DFT results

Calculations on the reaction Sc(Me-amd)* → Sc* + Me-amd* on Sc/Si-terminated ScSi(010) (axes c < a < b) (Me-amd: N,N'-dimethylacetamidinate) with harmonic transition-state theory on rev-vdW-DF2 (remark: this method missed its lab check on barriers; the program warned about an electronic state) yield a 200 °C forward rate constant, log10(k/s⁻¹) of -2.2, a 300 °C forward rate constant, log10(k/s⁻¹) of 0.5, a 400 °C forward rate constant, log10(k/s⁻¹) of 2.3 and a log10 of the backward rate constant in site⁻¹ s⁻¹ at 300 °C and unit coverages of 8.5.
With DFT (LDA), we obtain for the polar Pca2₁ phase of Hf0.5Zr0.5O2 with 6.25 cat.% Er and compensating vacancies on 1.56% of O sites ((001) film, biaxial strain ε = +2%, one quasi-random cation arrangement in a Hf15Zr15Er2O63 cell) (remark: not checked against measurements; 4f levels left out) a calculated bandgap energy (counting any defect levels) of 3.33 eV.
Calculations on Br on Te's site in free-standing monolayer 2H-MoTe2 with DFT-HSE06 (remark: such values missed their lab check) yield a transition level ε(+1/0) measured from the VBM of 0.85 eV, a transition level ε(+1/0) measured down from the CBM of 0.72 eV, a vacuum-referenced (+1/0) charge transition level of -4.36 eV, a transition level ε(0/-1) measured from the VBM of 1.42 eV, a transition level ε(0/-1) measured down from the CBM of 0.15 eV and a vacuum-referenced (0/-1) charge transition level of -3.79 eV.
Calculations on GB diffusion of Cd in the Σ5 (210)[001] symmetric tilt GB of fcc Cu with DFT-r2SCAN (remark: this method missed its lab check; may depend on the cell's width) yield a relative energy of the Cd interstitial or interstitialcy, referenced to the most stable Cd state there of 0.32 eV.
Calculations on the reaction Mo(HF)NF4* → MoNF4* + HF* on Mo/N-terminated β-Mo2N(001) with optB88-vdW//rev-vdW-DF2 (remark: the same calculation in rev-vdW-DF2 missed its lab check) yield a barrier height from the adsorbed reactant to the transition state of 0.27 eV.
Calculations on Li diffusion via vacancies in hexagonal tantalum disilicide [P6222] (replacing silicon, with a silicon-site vacancy as its partner) with PBEsol on r²SCAN geometries (remark: the same calculation in r2SCAN missed its lab check; a lower, disordered structure isn't counted) yield an activation energy of diffusion at a fixed vacancy concentration of 0.82 eV.
With ωB97X-D3(BJ), we obtain for gaseous V(OH)3⁺ (doublet, cation of: trihydroxovanadium) a q_Hirshfeld(V) of 0.90 e, a Hirshfeld charge per hydroxo ligand of 0.03 e, a spin population (Hirshfeld) of the vanadium atom of 1.04 and a Hirshfeld spin density on each hydroxide ligand of -0.01.
Calculations on the surface reaction OH(ads) → H(ads) + O(ads) on Al-terminated θ-CuAl2(001) with rev-vdW-DF2 yield an O-H separation at the saddle point for the dissociating bond of 1.37 angstrom, an absolute value of the transition-state imaginary frequency, frozen slab of 1464 1/cm, a net QTAIM charge on the adsorbate in the transition state of -1.69 e and a ZPE difference between transition state and initial state of -0.18 eV.
With DFT-HSE06, we obtain for the point defect F_i in C-type scandia (remark: the guest may have taken a host atom's site) a d_min(F–Sc), q = +3 of 2.12 angstrom, a d_min(F–Sc), q = +2 of 2.20 angstrom and a d_min(F–Sc), q = +1 of 2.21 angstrom.
Calculations on a surface O atom (bonded to 2 Hf, and to Hf of the adsorbate; 0.6 Å below the adsorbate-free surface's top heavy atom) beside intact adsorbed HfI4 on hydroxylated monoclinic HfO2(-111) surface (2.3 terminal OH/nm², 2.3 bridging OH/nm²) (surface concentration Γ = 0.76 nm⁻²) with HSE06 ΔSCF on r²SCAN+rVV10 geometries (remark: its lab check passed, but had no case like this; at best metastable, as a reacted form is lower; a bond of the surface opens) yield an O 1s BE (vs. E_vac of the adsorbate-free surface, one-point calibration to experiment) of 535.85 eV and an oxygen 1s core-electron binding energy shift (ΔCEBE) from the same level in the substrate of 0.65 eV.
Calculations on Hf0.5Zr0.5O2 in the antipolar Pbca structure, dual-substituted on the cation sublattice with 12.5% Lu and 12.5% Ta (zero external stress, random alloy modelled by one Hf12Zr12Lu4Ta4O64 SQS) with DFT-PBEsol (remark: not checked against measurements) yield a total energy difference with respect to the polar Pca2_1 polymorph of -13.9 meV per formula unit.
With a collision-limit estimate on CCSD(T)//PBE0-D3(BJ), we obtain for the gas-phase reaction [Ag(NEt2)]2 → 2 Ag(NEt2) (remark: not checked against measurements) a log₁₀ of the upper-bound high-pressure-limit rate coefficient in s⁻¹ at 200 °C of -2.8, a log₁₀ of the upper-bound high-pressure-limit rate coefficient in s⁻¹ at 300 °C of 1.3 and a log₁₀ of the upper-bound high-pressure-limit rate coefficient in s⁻¹ at 400 °C of 4.1.